Calculations on ordered ZnTe0.25S0.75 in I-42m, #121 with r2SCAN+rVV10 yield a modulus of rigidity (G) of 32 GPa and a modulus of elasticity of 84 GPa.
Calculations on RbKCdSn in Pmmn, #59 with r²SCAN yield a modulus of rigidity (G) of 8 GPa and a modulus of elasticity of 20 GPa.
Calculations on Cs2GeCl4 in Cmcm, #63 with r2SCAN+rVV10 yield a modulus of rigidity (G) of 7 GPa and a modulus of elasticity of 19 GPa.
Calculations on FeCoNi2 in F-43m, #216 with r²SCAN yield a modulus of rigidity (G) of 53 GPa and a modulus of elasticity of 147 GPa.
Calculations on Ba3PdSi5 in P-62m, #189 with r2SCAN+rVV10 yield a modulus of rigidity (G) of 47 GPa and a modulus of elasticity of 114 GPa.
With r²SCAN, we obtain for ScV5C6 in C2/m, #12 a modulus of rigidity (G) of 204 GPa and a modulus of elasticity of 495 GPa.
Calculations on LiCa4Ni3H12 in Im-3m, #229 with r²SCAN yield a modulus of rigidity (G) of 54 GPa and a modulus of elasticity of 134 GPa.
Calculations on Sr2Rh3Ir2B4 in Fmmm with r²SCAN yield a modulus of rigidity (G) of 94 GPa and a modulus of elasticity of 238 GPa.
With r2SCAN+rVV10, we obtain for In2WN4 in Fd-3m, #227 a modulus of rigidity (G) of 94 GPa and a modulus of elasticity of 245 GPa.
With LDA, we obtain for TlBi in P63/mmc, #194 a modulus of rigidity (G) of 8 GPa and a modulus of elasticity of 24 GPa.
With r2SCAN+rVV10, we obtain for AgCuHgZnBr6 in P2, #3 a modulus of rigidity (G) of 4 GPa and a modulus of elasticity of 12 GPa.
Calculations on Ge3Ir2S3 in R-3, #148 with r2SCAN+rVV10 yield a modulus of rigidity (G) of 87 GPa and a modulus of elasticity of 214 GPa.